First-principles data

* TlAu2CrF6 (space group Fm-3m): DFT (r2SCAN) highest spin moment of any atom 2.850 μB
* TmMn$_6$Al$_6$ (space group No. 71): DFT-PBE a-axis lattice constant 5.106 Å, cell length b 8.485 Å, c-axis lattice parameter 8.646 Å
* HfPtTe$_4$ (space group No. 10), lattice fixed to that of MoPtTe$_4$: rev-vdW-DF2 density of states within about 0.2 eV of the Fermi energy 0.430 states/eV per atom
* Sc$_4$AlGaN$_6$ (space group No. 5), lattice fixed to that of Sc$_4$AlInN$_6$: DFT-PBE calculated minimum direct band gap 1.571 eV